First-principles data

- CrMo₂VN₄ (P-6m2, no. 187): PBEsol+DMFT maximum PM-phase persistent d-shell moment 0.469 μB, max. instantaneous d moment 1.931 μB, quasiparticle mass enhancement 1.298
- 1T-HfTe2 (P-3m1), Gd substituting for Hf, 1 in 9: r2SCAN+D3(BJ) N(E) within ~0.4 eV of E_F 0.180 states/eV per atom, spin polarization around the Fermi energy 0.66 %, total magnetic moment per cell 6.946 μB, largest atomic spin magnetic moment 7.061 μB
- Sn₃Ti₃ZrHf₂ (Amm2, no. 38): r2SCAN+SOC calculated band gap 0.00 eV
- Ti4Ni2P3 (Amm2), (010) surface, 5.4 Å film: DFT-HSE06 work function φ 3.53 eV
- Ge8SSe2Te5 (Pm), neutral S-on-Se antisite (6-fold site), 32-atom cell, from the pure elements: DFT-HSE06 energy of formation 0.11 eV
- TaNi2S3 (P21/m), sheet, 1 layer: MS-PBEl (remark: doubtful: it includes the strain energy of another functional's geometry) formation enthalpy -0.59 eV atom⁻¹
- ordered InAs₀.₅Sb₀.₅(100) slab (P4/nmm, no. 129), 8.5 Å thick: TASK (remark: doubtful) work function φ 4.31 eV
- CrIr2Rh (I4/mmm), (100) surface, 7.5 Å film: DFT (LDA) N(E) within ~0.2 eV of E_F 1.199 states/eV per atom, spin polarization around the Fermi energy 18.43 %, largest atomic spin magnetic moment 2.152 μB
- NiCo₄ (C2/m, no. 12): PBEsol+SOC net magnetization 1.40 Bohr magnetons per atom
- IrSnSe4 (C2/m), sheet, 4 layers: HSE06+D3(BJ) work function φ 6.14 eV
- HgCu₂SiSe₂Te₂(110) slab (Fmm2, no. 42), 14.8 Å thick: r2SCAN+D3(BJ) work function φ 5.43 eV
- Co3PtNi2 (P3m1), (11-20) surface, 5.1 Å film: DFT-r2SCAN net magnetization 1.32 Bohr magnetons per atom
- ScPdIn2 (C2/m): DFT-PBEsol (remark: doubtful: it relaxed to a cell whose proportions differ from the given one's by over 8%) volume per atom 19.7 Å^3/atom
- V4O9Br (Cm), close pair: DFT-PBEsol (remark: doubtful: the reference from which the result counts may be unsound) pair binding energy (negative = bound) 0.192 eV
- Mo₂Nb (Fd-3m, no. 227): OFR2 volume per atom 16.9 Å^3/atom
- Al₃AgMn₂(101) slab (P4/mmm, no. 123), 10.7 Å thick: DFT (LDA) net magnetization 0.97 Bohr magnetons per atom